DFT results

We ran r2SCAN on B2 CuZr and found that its D(E) averaged from about 0.2 eV below to about 0.2 eV above E<sub>F</sub> is 1.417 states/eV per atom, its average Fermi velocity is 2.814 10⁵ m/s and its total energy with respect to the Cm structure is 52.84 meV per atom. When tungsten phosphide (P6<sub>3</sub>mc) is calculated with SCAN, the D(E) averaged from about 0.2 eV below to about 0.2 eV above E<sub>F</sub> is 0.609 states/eV per atom and the average Fermi velocity is 4.694 10⁵ m/s. We ran PBEsol on Hf2TiO6 (P-3m1) and found that its hole effective mass (harmonic mean over directions) is 0.696 m_0. We ran r2SCAN on ordered Cd<sub>0.8</sub>Zn<sub>0.2</sub>Se (I-4m2) and found that its ΔE<sub>f</sub> is -0.76 eV/atom. We ran LDA on CaMoS2Cl (I-4m2) and found that its D(E) averaged from about 0.2 eV below to about 0.2 eV above E<sub>F</sub> is 0.562 states/eV per atom. We ran PBEsol on Ta2 Zr1 (I4/mmm) (-1.5% [001] uniaxial strain) and found that its ⟨ε<sub>⊥</sub>⟩ is 0.543 %. When O9 Pb3 Sn1 Ti2 (P4mm) (under biaxial strain of +1.5% in the (001) plane) is calculated with HSE06 (remark: doubtful: it includes the strain energy of another functional's geometry), the energy relative to the unstrained structure is 4.507 meV per atom. We ran PET-MAD-S 1.6 (machine-learned potential) on As3 Nb4 P5 Ta4 (Pm) (remark: without LO-TO splitting) and found that its highest-frequency Γ mode without LO–TO splitting is 392 cm⁻¹.